Formula, Space group, System, Method, Result
BrNO3, P2_12_12_1, -, r2SCAN+rVV10, effective hole mass along the crystallographic c axis 1.4 m₀; hole effective mass along [010] 1.8 m₀; hole effective mass along a 6.8 m₀
Li2MgPuSe4, P2/m, -, DFT (r2SCAN), energy above the ground-state hull 24 meV atom⁻¹; cohesive energy Ec 3.78 eV atom⁻¹; crystallographic density Dx 5.62 g/cc; heat of formation with spin-orbit effects included -1.509 eV atom⁻¹
CrO6OsSr, P312, -, DFT (r2SCAN), energy above the ground-state hull 66 meV atom⁻¹; cohesive energy Ec 5.39 eV atom⁻¹; crystallographic density Dx 5.87 g/cc; heat of formation with spin-orbit effects included -2.010 eV atom⁻¹
AlCa2Ge, Amm2, -, DFT (r2SCAN), N_3d(EF) of Ca in states/(eV·Ca atom) 0.25; N_3p(EF) of Al in states/(eV·Al atom) 0.37; N_4s(EF) of Ge in states/(eV·Ge atom) 0.002; N_4p(EF) of Ge in states/(eV·Ge atom) 0.18
Pd8SSb2, C2/m, Sb-121 Moessbauer spectrometry, DFT (r2SCAN), antimony isomer shift referenced to InSb 1.74 mm/s; Sb Mössbauer quadrupole coupling constant e²qQ -1.81 mm/s; electric field gradient (EFG) Vzz at antimony nuclei 4.13 ×10²¹ V/m²; antimony electric field gradient (EFG) asymmetry parameter 0.00
CrO5P, P-1, -, r2SCAN+U, largest on-site spin moment (sphere-integrated) 0.83 μ_B
C3MoSc2, Pbam, -, DFT (r2SCAN), average partial charge on scandium by Bader partitioning 1.67 e; average partial charge on molybdenum by Bader partitioning 1.14 e; average partial charge on carbon by Bader partitioning -1.49 e
HgPSSe2, P-1, -, r2SCAN+rVV10 shifted to the HSE06 gap, calculated energy difference ΔE (absorption onset minus band gap) 0.43 eV; optical absorption edge at 10 μm⁻¹ (direct transitions only) 3.12 eV; α_direct at λ = 589 nm 0.00 per μm; limiting efficiency of a 0.5-micrometre-thick solar cell based on the direct absorption spectrum 8.7 %
GeRh2Y, P6_3/mmc, -, DFT (r2SCAN), average volume per atom 17 Å³ per atom
Ba3InSr, Pmma, -, DFT (r2SCAN), Ba 5p orbital occupancy per atom 6.0; EF-referenced center of mass of the occupied Ba 5p partial DOS -14.54 eV; In 5s orbital occupancy per atom 1.8; EF-referenced center of mass of the occupied In 5s partial DOS -4.94 eV; In 5p orbital occupancy per atom 3.2; EF-referenced center of mass of the occupied In 5p partial DOS -0.84 eV
SnTe2Ti, R-3m, -, r2SCAN+rVV10, electric field gradient (EFG) Vzz at titanium nuclei -3.21 ×10²¹ V/m²; titanium electric field gradient (EFG) asymmetry parameter 0.00; absolute value of eQV_zz/h at the titanium nucleus 19.2 MHz; highest zero-field quadrupole resonance frequency of the Ti nuclei 4.11 MHz; electric field gradient (EFG) Vzz at tin nuclei 11.8 ×10²¹ V/m²; tin electric field gradient (EFG) asymmetry parameter 0.00
IMoS, F-43m, -, DFT (r2SCAN), electron effective mass m* 0.69 m₀